electron-induced ion-pair dissociation of gaseous GeF4(OH2) into H2O⁺ and GeF4⁻ by PBE0-D3(BJ)//ωB97X-D3(BJ) (remark: not checked against measurements) → 0 K thermochemical limit for the reaction 11.18 eV
peroxide O-O bond arising from self-trapping of holes (net charge +2) in amorphous In-Ga-Zn-O with [In]:[Ga]:[Zn] = 10:1:1, within a few angstroms of a valence-band-edge oxygen atom, originally with one gallium neighbor at 1.89 Å and indium neighbors at 2.10, 2.25 and 2.38 Å by DFT (r2SCAN) (remark: a learned potential made the glass; not checked against measurements, and a related check on crystals missed; a single hole may be bound too weakly; one site in one model; includes a lasting rearrangement of the glass) → trap depth Ec − Et (+2/+1) 0.84 eV, trap level Et − Ev (+2/+1) 0.29 eV